Computed values

| crystal | space group | method | remark | total-energy difference E − E(ordered Cmm2) [meV atom⁻¹] |
|---|---|---|---|---|
| Ge2 O8 Si1 Zr1 | #71 | SevenNet-l3i5+D3(BJ) (machine-learned potential) | - | 8.533 |
| Li3 Se2 Ta1 Te2 | #8 | HSE06 | doubtful: it includes the strain energy of another functional's geometry | -0.007 |